Simulation summary

PBEsol run on polar o-Hf0.5Zr0.5O2 with 6.25% of the cations replaced by Lu and 1.56% of the O sites left vacant as compensation, film orientation (001), biaxial strain -2%, alloy model: one Hf15Zr15Lu2O63 SQS, domain state: single, tensor axes: 1 = long axis, 3 = P direction from the fluorite reference (remark: not checked against measurements) finished: piezoelectric strain coefficient d33,f of a clamped thin film, normal to the film plane = -1.78 pm/V
r²SCAN run on polar orthorhombic (Pca21) HfO2 with Sr on 3.12% of the cation sites and compensating vacancies on 1.56% of the O sites, (111) film at 0% biaxial strain, one quasi-random Hf31SrO63 cell, single domain, axis 1 the long one and 3 along the polarization as counted from fluorite (remark: not checked against measurements) finished: piezoelectric strain coefficient d33,f of a clamped thin film, normal to the film plane = -2.57 pm/V
LDA run on wurtzite GaN with Lu on 16.7% of the cation sites, (0001) film at -1% biaxial strain, one quasi-random Ga40Lu8N48 cell, single domain (remark: the same calculation in r2SCAN+rVV10 missed its lab check) finished: piezoelectric strain coefficient d33,f of a clamped thin film, normal to the film plane = 3.26 pm/V
PBEsol run on germanium-doped Pca2_1 ZrO2 (6.25% of cation sites) with the dopants filling neighbouring cation planes perpendicular to the polar c axis successively, σ = 0, Zr30Ge2O64 simulation cell, monodomain, direction 1 = longest axis, direction 3 = +P defined from the fluorite structure (remark: not checked against measurements) finished: effective thin-film piezoelectric constant d33,f, clamped in plane, along c = -4.47 pm/V
LDA run on yttrium-doped wurtzite AlN (33.3% of cation sites), (0001) growth plane, +2% biaxial strain, one quasi-random Al32Y16N48 simulation cell, free of domain walls (remark: the same calculation in r2SCAN+rVV10 missed its lab check) finished: piezoelectric strain coefficient d33,f of a clamped thin film, normal to the film plane = 13.21 pm/V
LDA run on lanthanum-doped wurtzite GaN (16.7% of cation sites), (0001) growth plane, 0% biaxial strain, one quasi-random Ga40La8N48 simulation cell, free of domain walls (remark: the same calculation in r2SCAN+rVV10 missed its lab check) finished: piezoelectric strain coefficient d33,f of a clamped thin film, normal to the film plane = 3.61 pm/V
HSE06 run on cation-codoped polar orthorhombic Hf0.5Zr0.5O2 containing Ge (6.25% of cation sites) and Ti (6.25% of cation sites), fully relaxed, one Hf14Zr14Ge2Ti2O64 special quasirandom structure (SQS), single-domain, x_1 along the long axis and x_3 along P, with P referenced to fluorite (remark: not checked against measurements; the polar phase is strongly distorted; functionals disagree widely) finished: effective thin-film piezoelectric constant d33,f, clamped in plane, along c = -9.76 pm/V
LDA run on polar o-ZrO2 with 3.12% of the cations replaced by Sr and 1.56% of the O sites left vacant as compensation, film orientation (111), biaxial strain -2%, alloy model: one Zr31SrO63 SQS, domain state: single, tensor axes: 1 = long axis, 3 = P direction from the fluorite reference (remark: not checked against measurements) finished: piezoelectric strain coefficient d33,f of a clamped thin film, normal to the film plane = -4.50 pm/V
r²SCAN run on polar orthorhombic (Pca21) HfO2, (001) layer strained biaxially by 0%, no domain walls, long axis as 1 and polarization direction as 3, fluorite taken as the nonpolar reference (remark: not checked against measurements) finished: piezoelectric strain coefficient d33,f of a clamped thin film, normal to the film plane = -3.11 pm/V
r2SCAN+rVV10 run on polar o-HfO2 with 6.25% of the cations replaced by La and 1.56% of the O sites left vacant as compensation, film orientation (111), biaxial strain -3%, alloy model: one Hf30La2O63 SQS, domain state: single, tensor axes: 1 = long axis, 3 = P direction from the fluorite reference (remark: not checked against measurements) finished: piezoelectric strain coefficient d33,f of a clamped thin film, normal to the film plane = -6.91 pm/V
PBEsol run on wurtzite GaN alloyed with Ca and Nb at 33.3% and 16.7% of the cation sites, respectively, 0 GPa, Ga24Ca16Nb8N48 quasirandom supercell, single configuration, one polar domain (remark: the same calculation in r2SCAN+rVV10 missed its lab check; functionals disagree widely) finished: effective thin-film piezoelectric constant d33,f, clamped in plane, along c = 10.86 pm/V
PBEsol run on HfO2 in the polar orthorhombic Pca2_1 structure with La replacing 12.5% and Ti replacing 6.25% of the cations, charge-balanced by vacancies on 3.12% of the O sites, fully relaxed, one Hf26La4Ti2O62 special quasirandom structure (SQS), single-domain, x_1 along the long axis and x_3 along P, with P referenced to fluorite (remark: not checked against measurements; the polar phase is strongly distorted; functionals disagree widely) finished: effective thin-film piezoelectric constant d33,f, clamped in plane, along c = -4.85 pm/V
r²SCAN run on beryllium-doped wurtzite ZnO (8.33% of cation sites), (0001) growth plane, +2% biaxial strain, one quasi-random Zn44Be4O48 simulation cell, free of domain walls (remark: the same calculation in r2SCAN+rVV10 missed its lab check) finished: piezoelectric strain coefficient d33,f of a clamped thin film, normal to the film plane = 7.88 pm/V
r2SCAN+rVV10 run on polar orthorhombic (Pca21) Hf0.5Zr0.5O2 with Ti on 6.25% of the cation sites, film orientation (111), biaxial strain +3%, alloy model: one Hf15Zr15Ti2O64 SQS, domain state: single, tensor axes: 1 = long axis, 3 = P direction from the fluorite reference (remark: not checked against measurements; linear only in small strains; functionals disagree widely) finished: piezoelectric strain coefficient d33,f of a clamped thin film, normal to the film plane = 8.25 pm/V
LDA run on polar o-HfO2 with 6.25% of the cations replaced by Sc and 1.56% of the O sites left vacant as compensation, film orientation (111), biaxial strain -1%, alloy model: one Hf30Sc2O63 SQS, domain state: single, tensor axes: 1 = long axis, 3 = P direction from the fluorite reference (remark: not checked against measurements) finished: piezoelectric strain coefficient d33,f of a clamped thin film, normal to the film plane = -1.53 pm/V
PBEsol run on o-HfO2 (Pca2₁, polar) with 3.12% of O sites vacant and uncompensated, (111) film, ε_biaxial = -2%, Hf32O62 per cell, monodomain, long axis ∥ x_1, P (vs. fluorite) along +x_3 (remark: not checked against measurements) finished: piezoelectric strain coefficient d33,f of a clamped thin film, normal to the film plane = -2.42 pm/V
LDA run on boron-doped wurtzite AlN (4.17% of cation sites), (0001) growth plane, +2% biaxial strain, one quasi-random Al46B2N48 simulation cell, free of domain walls (remark: the same calculation in r2SCAN+rVV10 missed its lab check) finished: piezoelectric strain coefficient d33,f of a clamped thin film, normal to the film plane = 6.52 pm/V
r²SCAN run on polar o-Hf0.5Zr0.5O2 with 6.25% of the cations replaced by Ga and 1.56% of the O sites left vacant as compensation, film orientation (001), biaxial strain +1%, alloy model: one Hf15Zr15Ga2O63 SQS, domain state: single, tensor axes: 1 = long axis, 3 = P direction from the fluorite reference (remark: not checked against measurements) finished: piezoelectric strain coefficient d33,f of a clamped thin film, normal to the film plane = -3.93 pm/V
PBEsol run on polar o-Hf0.5Zr0.5O2 with 12.5% of the cations replaced by Sc and 3.12% of the O sites left vacant as compensation, film orientation (111), biaxial strain 0%, alloy model: one Hf14Zr14Sc4O62 SQS, domain state: single, tensor axes: 1 = long axis, 3 = P direction from the fluorite reference (remark: not checked against measurements; functionals disagree widely) finished: piezoelectric strain coefficient d33,f of a clamped thin film, normal to the film plane = 1.37 pm/V
PBEsol run on polar o-Hf0.5Zr0.5O2 with 6.25% of the cations replaced by B and 1.56% of the O sites left vacant as compensation, fully relaxed, one Hf15Zr15B2O63 special quasirandom structure (SQS), single-domain, x_1 along the long axis and x_3 along P, with P referenced to fluorite (remark: not checked against measurements) finished: effective thin-film piezoelectric constant d33,f, clamped in plane, along c = -3.31 pm/V
LDA run on lanthanum-doped wurtzite AlN (16.7% of cation sites), (0001) growth plane, +3% biaxial strain, one quasi-random Al40La8N48 simulation cell, free of domain walls (remark: the same calculation in r2SCAN+rVV10 missed its lab check) finished: piezoelectric strain coefficient d33,f of a clamped thin film, normal to the film plane = 7.78 pm/V
LDA run on scandium-doped wurtzite GaN (33.3% of cation sites), (0001) growth plane, +1% biaxial strain, one quasi-random Ga32Sc16N48 simulation cell, free of domain walls (remark: the same calculation in r2SCAN+rVV10 missed its lab check) finished: piezoelectric strain coefficient d33,f of a clamped thin film, normal to the film plane = 10.75 pm/V
LDA run on wurtzite GaN with Sc on 8.33% of the cation sites, (0001) film at +2% biaxial strain, one quasi-random Ga44Sc4N48 cell, single domain (remark: the same calculation in r2SCAN+rVV10 missed its lab check) finished: piezoelectric strain coefficient d33,f of a clamped thin film, normal to the film plane = 4.38 pm/V
r2SCAN+rVV10 run on indium-doped wurtzite GaN (16.7% of cation sites), (0001) growth plane, -2% biaxial strain, one quasi-random Ga40In8N48 simulation cell, free of domain walls (remark: this method missed its lab check) finished: piezoelectric strain coefficient d33,f of a clamped thin film, normal to the film plane = 1.64 pm/V